DFT results

Crystal & Case & Method & Remark & Result \\
\hline
Cu at a (10-11)[1-210] STGB in hcp Ru & substituting for Ru, 7.6 solute atoms per nm² & LAK + Landauer transport & the same calculation in r2SCAN missed its lab check on pure metals' clean boundaries; may not be converged & specific resistance added to the clean boundary's 0.122 fΩ m²; specific resistance 0.410 fΩ m²; mean electron reflection probability 40.0 %; Landauer conductance per area 0.9756 ×10¹⁵ S/m² \\
alpha-aluminum oxide & Ge at the Al position, charge +1, atom: Al with 6 O at 1.83 to 2.01 Å, 2.7 Å from the defect & r²SCAN & - & Bader charge of Al (ground state) 2.52 e; change in the Bader charge of Al (from the perfect crystal) 0.00 e \\
gaseous Zr(OH)3⁻ & singlet, anion of: trihydroxozirconium & ωB97X-D3(BJ) & - & shortest Zr-O distance (center to ligand) 1.989 Å; longest Zr-O distance (center to ligand) 1.996 Å; smallest O-Zr-O angle 117 degrees; largest O-Zr-O angle 120 degrees \\
a-SiO2/1L-MoS2 heterostructure & Si atom (bonded to 4 O at 1.60 to 1.64 Å; 7.6 Å into the amorphous SiO2 from the interface) in a stack & HSE06 on HSE06+D3(BJ) geometries & one small model of the interface & intrinsic-atomic-orbital (IAO) charge of Si (ground state) 1.84 e \\
gaseous Mg(OEt)⁺ & singlet, cation of: ethoxomagnesium & ωB97X-D3(BJ) & - & Mg-O distance 1.760 Å \\
clean Si(001)-2×1 & reaction Ge (second layer) + Si (top layer) → Ge (top layer) + Si (second layer) (direct exchange between the top two layers; the two bonded atoms swap places directly, with no adatom or vacancy to help), 2.36 nm² cell & RPBE//r2SCAN+rVV10 & not checked against measurements; a bare dimer is flat rather than buckled in some state & reaction energy -0.19 eV; reaction energy (to the product, at the best site found) -0.41 eV \\
one Al atom on free-standing pristine monolayer 1H-MoSe2 & where it lands, in a periodic sheet of 81 atoms & HSE06+rVV10 on r2SCAN+rVV10 geometries & the spin state depends on the k-mesh & highest filled level relative to the vacuum (on the atom's side) -4.12 eV; lowest empty level relative to the vacuum (on the atom's side) -3.75 eV \\
H/Al(110) with 4.4 H atoms nm⁻² adsorbed on the originally clean surface & 0.90 nm² cell & r2SCAN+rVV10 & a rebuilt layer, which a real surface needn't reach; from a provisional projection & mean ICOHP of the intact back bonds to Al before the modification (lifted surface Al bonded to 4 H of the added atoms) -2.68 eV; mean ICOHP of the intact back bonds to Al after the modification (lifted surface Al bonded to 4 H of the added atoms) -2.12 eV \\